Simulation summary

gas-phase dissociative attachment (e + MoCl4(NH2) → NH2 + MoCl4⁻) by ωB97M-V//ωB97X-D3(BJ) (remark: not checked against measurements) => thermochemical onset at 0 K -0.88 eV
gas-phase ion-pair formation e⁻ + SnMe3(NH2) → SnMe2(NH2)⁺ + CH3⁻ + e⁻ by B2GP-PLYP-D3(BJ)//ωB97X-D3(BJ) (remark: not checked against measurements) => thermochemical onset at 0 K 9.00 eV
gas-phase dissociative electron attachment e⁻ + InMe2(vinyl) → InMe2⁻ + C2H3 by B2GP-PLYP-D3(BJ)//ωB97X-D3(BJ) (remark: not checked against measurements) => thermochemical onset at 0 K 1.83 eV
the gas-phase dissociative electron attachment e⁻ + MoO2ClI → MoO2Cl⁻ + I by CCSD(T)//ωB97X-D3(BJ) (remark: not checked against measurements; some of this molecule's thresholds have a large triples correction; a ground state's spin is unsure) => thermochemical onset at 0 K 0.44 eV
gas-phase dissociative electron attachment e⁻ + SiH3(SiMe3) → SiH3 + SiMe3⁻ by r2SCAN-D4//ωB97X-D3(BJ) (remark: not checked against measurements) => thermochemical onset at 0 K 2.42 eV
the gas-phase dissociative electron attachment e⁻ + VO(OMe)2 → V(OMe)2⁻ + O by PBE0-D3(BJ)//ωB97X-D3(BJ) (remark: not checked against measurements) => thermochemical onset at 0 K 5.52 eV
gas-phase ion-pair formation e⁻ + HfCp(OMe)2 → HfCp(OMe)⁺ + OCH3⁻ + e⁻ by PBE0-D3(BJ)//ωB97X-D3(BJ) (remark: not checked against measurements) => thermochemical onset at 0 K 9.33 eV
the gas-phase dissociative electron attachment e⁻ + AsBr3 → AsBr2 + Br⁻ by B2GP-PLYP-D3(BJ)//ωB97X-D3(BJ) (remark: not checked against measurements) => thermochemical onset at 0 K -0.71 eV
gas-phase dissociative electron attachment e⁻ + BMe2(OtBu) → BMe2⁻ + OtBu by ωB97M-V//ωB97X-D3(BJ) (remark: not checked against measurements) => thermochemical onset at 0 K 5.77 eV
gas-phase dissociative electron attachment e⁻ + Rh(acac)(chd) → Rh(chd)⁻ + acac, acac: acetylacetonato, chd: 1,3-cyclohexadiene by r2SCAN-D4//ωB97X-D3(BJ) (remark: not checked against measurements) => thermochemical onset at 0 K 4.08 eV
gas-phase dissociative electron attachment e⁻ + MoCl4(OMe) → MoCl3(OMe)⁻ + Cl by PBE0-D3(BJ)//ωB97X-D3(BJ) (remark: not checked against measurements) => thermochemical onset at 0 K 0.10 eV
dissociative attachment of a free electron to RuCl2(NH2) (gas phase, products RuCl(NH2)⁻ and Cl) by PBE0-D3(BJ)//ωB97X-D3(BJ) (remark: not checked against measurements) => thermochemical onset at 0 K 1.41 eV
dissociative (e,2e) reaction of gas-phase GeH2(GeH3) leading to neutral GeH(GeH3) and the H⁺ ion by B2GP-PLYP-D3(BJ)//ωB97X-D3(BJ) (remark: not checked against measurements) => thermochemical onset at 0 K 16.04 eV
dissociative attachment of a free electron to IrOI (gas phase, products IrO⁻ and I) by PBE0-D3(BJ)//ωB97X-D3(BJ) (remark: not checked against measurements; a ground state's spin is unsure) => thermochemical onset at 0 K 0.84 eV
ionizing electron collision that splits a free IrF molecule to give F + Ir⁺ + 2e by CCSD(T)//ωB97X-D3(BJ) (remark: not checked against measurements; includes a large, rough spin-orbit shift; a ground state's spin is unsure) => thermochemical onset at 0 K 12.69 eV
gas-phase dissociative ionization e⁻ + HfEtCl → HfCl⁺ + C2H5 + 2 e⁻ by CCSD(T)//ωB97X-D3(BJ) (remark: not checked against measurements; the spin-orbit correction may lower a closed shell slightly too much) => thermochemical onset at 0 K 10.00 eV
ion-pair production in the gas phase (e + Pt(C2H4)(CO)3 → CO⁺ + Pt(C2H4)(CO)2⁻ + e) by PBE0-D3(BJ)//ωB97X-D3(BJ) (remark: not checked against measurements) => thermochemical onset at 0 K 13.75 eV
the gas-phase dissociative ionization e⁻ + Si(OEt)2 → Si(OEt)⁺ + OEt + 2 e⁻ by PBE0-D3(BJ)//ωB97X-D3(BJ) (remark: not checked against measurements; a structure keeps a stray imaginary mode) => thermochemical onset at 0 K 10.72 eV
gas-phase dissociative ionization e⁻ + TeCl(SMe) → Te(SMe)⁺ + Cl + 2 e⁻ by r2SCAN-D4//ωB97X-D3(BJ) (remark: not checked against measurements; a ground state's spin is unsure) => thermochemical onset at 0 K 10.72 eV
gas-phase dissociative electron attachment e⁻ + PhEt → CH2Ph + CH3⁻, parent molecule: ethylbenzene by PBE0-D3(BJ)//ωB97X-D3(BJ) (remark: not checked against measurements) => thermochemical onset at 0 K 3.27 eV
the gas-phase dissociative ionization e⁻ + MoF6 → MoF5 + F⁺ + 2 e⁻ by r2SCAN-D4//ωB97X-D3(BJ) (remark: not checked against measurements) => thermochemical onset at 0 K 21.69 eV
gas-phase dissociative electron attachment e⁻ + GeH(NMe2)2 → GeH(NMe2)⁻ + NMe2 by ωB97M-V//ωB97X-D3(BJ) (remark: not checked against measurements) => thermochemical onset at 0 K 0.97 eV
production of CF3⁻ plus PH2 by dissociative attachment of a free electron to vapor-phase PH2(CF3) by CCSD(T)//ωB97X-D3(BJ) (remark: not checked against measurements) => thermochemical onset at 0 K 1.31 eV
the gas-phase dissociative ionization e⁻ + SnMe3Et → SnMe2Et + CH3⁺ + 2 e⁻ by PBE0-D3(BJ)//ωB97X-D3(BJ) (remark: not checked against measurements) => thermochemical onset at 0 K 12.87 eV
electron-impact fragmentation of SiClI gas into the cation SiCl⁺ and the atomic anion I⁻ by r2SCAN-D4//ωB97X-D3(BJ) (remark: not checked against measurements) => thermochemical onset at 0 K 7.44 eV
electron-impact fragmentation of GeH2(OH) gas into the cation GeH(OH)⁺ and the atomic anion H⁻ by r2SCAN-D4//ωB97X-D3(BJ) (remark: not checked against measurements) => thermochemical onset at 0 K 10.15 eV
gas-phase dissociative ionization e⁻ + TeMe(vinyl) → TeMe + C2H3⁺ + 2 e⁻ by r2SCAN-D4//ωB97X-D3(BJ) (remark: not checked against measurements) => thermochemical onset at 0 K 11.23 eV
the gas-phase ion-pair formation e⁻ + RuCl4 → RuCl3⁺ + Cl⁻ + e⁻ by B2GP-PLYP-D3(BJ)//ωB97X-D3(BJ) (remark: not checked against measurements; a ground state's spin is unsure) => thermochemical onset at 0 K 8.40 eV
the gas-phase ion-pair formation e⁻ + LaCl3(NH3) → LaCl2(NH3)⁺ + Cl⁻ + e⁻ by r2SCAN-D4//ωB97X-D3(BJ) (remark: not checked against measurements) => thermochemical onset at 0 K 7.13 eV
gas-phase dissociative electron attachment e⁻ + HfCpF → HfF⁻ + Cp by PBE0-D3(BJ)//ωB97X-D3(BJ) (remark: not checked against measurements) => thermochemical onset at 0 K 4.13 eV
gas-phase dissociative electron attachment e⁻ + AsMe2 → AsMe + CH3⁻ by r2SCAN-D4//ωB97X-D3(BJ) (remark: not checked against measurements) => thermochemical onset at 0 K 2.52 eV
Ag–H bond cleavage on electron attachment to gas-phase AgH giving H⁻ and neutral Ag by r2SCAN-D4//ωB97X-D3(BJ) (remark: not checked against measurements) => thermochemical onset at 0 K 1.65 eV